formula; space group; theory; result
Ba2GaS5Te; Cmc2_1; r²SCAN+rVV10; "Ba 5p orbital occupancy per atom 6.0; occupied Ba 5p band centre relative to EF -13.22 eV; Ga 4s orbital occupancy per atom 1.0; occupied Ga 4s band centre relative to EF -8.26 eV; Ga 4p orbital occupancy per atom 1.7; Te 5s orbital occupancy per atom 1.9"
C21H15BrOS; P-1; r²SCAN+rVV10; "S 3p orbital occupancy per atom 4.0; centre of gravity of the occupied S 3p states with respect to the top of the valence band -2.69 eV; Br 4p orbital occupancy per atom 5.0; centre of gravity of the occupied Br 4p states with respect to the top of the valence band -2.84 eV"
La2AgSb; P4/mmm; r²SCAN+rVV10; "La 5d orbital occupancy per atom 2.2; occupied La 5d band centre relative to EF -2.09 eV; La 4f orbital occupancy per atom 0.2; occupied La 4f band centre relative to EF -1.62 eV; Ag 4d orbital occupancy per atom 9.8; occupied Ag 4d band centre relative to EF -5.02 eV"
Ca2Rb2S6U; C2/m; r²SCAN+rVV10; "Rb 4p orbital occupancy per atom 6.0; centre of gravity of the occupied Rb 4p states with respect to the top of the valence band -9.95 eV; U 6d orbital occupancy per atom 2.9; U 5f orbital occupancy per atom 2.7; centre of gravity of the occupied U 5f states with respect to the top of the valence band -0.90 eV; S 3p orbital occupancy per atom 4.8"
Mg2Ir2Al3; C2/m; r²SCAN; "Ir 5d orbital occupancy per atom 8.4; occupied Ir 5d band centre relative to EF -2.94 eV; Al 3p orbital occupancy per atom 2.4; occupied Al 3p band centre relative to EF -3.71 eV"
Ba2Mg3Zn4; Cmce; r²SCAN; "Ba 5p orbital occupancy per atom 6.0; occupied Ba 5p band centre relative to EF -13.92 eV; Zn 3d orbital occupancy per atom 10; occupied Zn 3d band centre relative to EF -7.31 eV"
CaLaAu2Sb2; P63/mmc; r²SCAN+rVV10; "La 5d orbital occupancy per atom 2.2; occupied La 5d band centre relative to EF -2.68 eV; La 4f orbital occupancy per atom 0.2; occupied La 4f band centre relative to EF -2.38 eV; Au 5d orbital occupancy per atom 9.6; occupied Au 5d band centre relative to EF -4.96 eV"
La2Rh3Si5; Ibam; r²SCAN; "Si 3p orbital occupancy per atom 2.7; occupied Si 3p band centre relative to EF -3.70 eV"
Mg2Pd5Pt5; C2/m; r²SCAN; "Pd 4d orbital occupancy per atom 9.3; occupied Pd 4d band centre relative to EF -2.75 eV; Pt 5d orbital occupancy per atom 9.1; occupied Pt 5d band centre relative to EF -2.98 eV"
As2SbSn6Te3; C2/m; r²SCAN+rVV10; "Sn 5s orbital occupancy per atom 1.7; occupied Sn 5s band centre relative to EF -6.51 eV; Sn 5p orbital occupancy per atom 2.1; Sb 5s orbital occupancy per atom 1.6; occupied Sb 5s band centre relative to EF -9.31 eV; Sb 5p orbital occupancy per atom 3.4"
As4Ca2Ni3Sc; P-4m2; r²SCAN; "As 4p orbital occupancy per atom 4.1; occupied As 4p band centre relative to EF -3.70 eV"
ScIrB4; Pbam; r²SCAN; "Sc 3d orbital occupancy per atom 1.8; occupied Sc 3d band centre relative to EF -3.94 eV; Ir 5d orbital occupancy per atom 7.6; occupied Ir 5d band centre relative to EF -4.66 eV; B 2p orbital occupancy per atom 2.6; occupied B 2p band centre relative to EF -5.67 eV"
CaIn4Se8Sn; R3m; r²SCAN+rVV10; "In 5s orbital occupancy per atom 1.0; occupied In 5s band centre relative to EF -6.70 eV; In 5p orbital occupancy per atom 1.6; Sn 5s orbital occupancy per atom 1.8; occupied Sn 5s band centre relative to EF -5.65 eV; Sn 5p orbital occupancy per atom 1.8"
CuNaO2Rb4Se; P4/mmm; r²SCAN+rVV10; "Rb 4p orbital occupancy per atom 6.0; centre of gravity of the occupied Rb 4p states with respect to the top of the valence band -11.43 eV; Cu 3d orbital occupancy per atom 9.5; centre of gravity of the occupied Cu 3d states with respect to the top of the valence band -1.88 eV; O 2p orbital occupancy per atom 5.3; centre of gravity of the occupied O 2p states with respect to the top of the valence band -2.21 eV"
AgCaRh; Imma; r²SCAN; "Rh 4d orbital occupancy per atom 8.7; occupied Rh 4d band centre relative to EF -1.83 eV; Ag 4d orbital occupancy per atom 9.8; occupied Ag 4d band centre relative to EF -5.19 eV"
Cu5La2Pd; Cmcm; r²SCAN; "Cu 3d orbital occupancy per atom 9.7; occupied Cu 3d band centre relative to EF -3.07 eV"
SrAu2Zn4; P42/mnm; r²SCAN; "Au 5d orbital occupancy per atom 9.8; occupied Au 5d band centre relative to EF -5.18 eV; Zn 3d orbital occupancy per atom 10; occupied Zn 3d band centre relative to EF -7.67 eV"
AgSb6Te10; R-3m; r²SCAN+rVV10; "Ag 4d orbital occupancy per atom 9.8; occupied Ag 4d band centre relative to EF -4.30 eV; Sb 5s orbital occupancy per atom 1.9; occupied Sb 5s band centre relative to EF -9.06 eV; Sb 5p orbital occupancy per atom 2.8; Te 5s orbital occupancy per atom 1.9"
GaLi; Fd-3m; r²SCAN; "Ga 4s orbital occupancy per atom 1.1; occupied Ga 4s band centre relative to EF -7.77 eV; Ga 4p orbital occupancy per atom 2.6; occupied Ga 4p band centre relative to EF -3.97 eV"
Rh4ZnAl3; I4/mmm; r²SCAN; "Rh 4d orbital occupancy per atom 8.6; occupied Rh 4d band centre relative to EF -2.95 eV; Zn 3d orbital occupancy per atom 10; occupied Zn 3d band centre relative to EF -7.30 eV; Al 3p orbital occupancy per atom 2.1; occupied Al 3p band centre relative to EF -4.34 eV"
AuInMg5; P4/mmm; r²SCAN; "Au 5d orbital occupancy per atom 9.8; occupied Au 5d band centre relative to EF -5.34 eV; In 5s orbital occupancy per atom 1.7; occupied In 5s band centre relative to EF -5.65 eV; In 5p orbital occupancy per atom 3.9; occupied In 5p band centre relative to EF -2.24 eV"
Ta4SnC2As; P-6m2; r²SCAN; "Ta 5d orbital occupancy per atom 4.0; occupied Ta 5d band centre relative to EF -3.89 eV; Sn 5s orbital occupancy per atom 1.4; occupied Sn 5s band centre relative to EF -8.31 eV; Sn 5p orbital occupancy per atom 2.8; occupied Sn 5p band centre relative to EF -3.95 eV"
SrCa4Zn; P4/mmm; r²SCAN; "Zn 3d orbital occupancy per atom 10; occupied Zn 3d band centre relative to EF -7.12 eV"
FeSrY3; Pm-3m; r²SCAN; "Y 4d orbital occupancy per atom 2.1; occupied Y 4d band centre relative to EF -1.28 eV; Fe 3d orbital occupancy per atom 7.0; occupied Fe 3d band centre relative to EF -1.65 eV"
Al3Cu2HfNiTi2; Amm2; r²SCAN; "Hf 5d orbital occupancy per atom 3.2; occupied Hf 5d band centre relative to EF -2.27 eV; Ti 3d orbital occupancy per atom 2.9; occupied Ti 3d band centre relative to EF -1.56 eV; Ni 3d orbital occupancy per atom 8.9; occupied Ni 3d band centre relative to EF -2.57 eV"
CuMg4Ni3; P4/mmm; r²SCAN; "Ni 3d orbital occupancy per atom 9.1; occupied Ni 3d band centre relative to EF -1.68 eV; Cu 3d orbital occupancy per atom 9.9; occupied Cu 3d band centre relative to EF -3.31 eV"
AsBa6Cl3Te2; C2/m; r²SCAN+rVV10; "Ba 5p orbital occupancy per atom 5.9; occupied Ba 5p band centre relative to EF -14.88 eV; As 4s orbital occupancy per atom 1.8; occupied As 4s band centre relative to EF -10.16 eV; As 4p orbital occupancy per atom 5.0; occupied As 4p band centre relative to EF -2.23 eV"
AgCu4La5; P4/mmm; r²SCAN; "La 5d orbital occupancy per atom 2.4; occupied La 5d band centre relative to EF -1.84 eV; La 4f orbital occupancy per atom 0.2; occupied La 4f band centre relative to EF -1.41 eV; Cu 3d orbital occupancy per atom 9.7; occupied Cu 3d band centre relative to EF -3.03 eV"
Bi2HfF11; Ibam; r²SCAN; "Bi 6s orbital occupancy per atom 1.7; occupied Bi 6s band centre relative to EF -7.39 eV; Bi 6p orbital occupancy per atom 0.9; occupied Bi 6p band centre relative to EF -4.78 eV; Hf 5d orbital occupancy per atom 1.4; occupied Hf 5d band centre relative to EF -4.22 eV"
F7PtY; P2_1/c; r²SCAN; "Y 4d orbital occupancy per atom 0.9; centre of gravity of the occupied Y 4d states with respect to the top of the valence band -3.97 eV; Pt 5d orbital occupancy per atom 7.3; centre of gravity of the occupied Pt 5d states with respect to the top of the valence band -3.22 eV; F 2p orbital occupancy per atom 5.5; centre of gravity of the occupied F 2p states with respect to the top of the valence band -3.36 eV"
B2IrPt3; C2/m; r²SCAN; "Ir 5d orbital occupancy per atom 7.9; occupied Ir 5d band centre relative to EF -3.85 eV; Pt 5d orbital occupancy per atom 8.9; occupied Pt 5d band centre relative to EF -3.89 eV; B 2p orbital occupancy per atom 2.5; occupied B 2p band centre relative to EF -5.66 eV"
Na3Cr2PaSe6; C2/m; r²SCAN; "Cr 3d orbital occupancy per atom 4.7; occupied Cr 3d band centre relative to EF -2.47 eV; Pa 6d orbital occupancy per atom 2.6; Pa 5f orbital occupancy per atom 1.8; occupied Pa 5f band centre relative to EF -1.71 eV; Se 4p orbital occupancy per atom 4.7"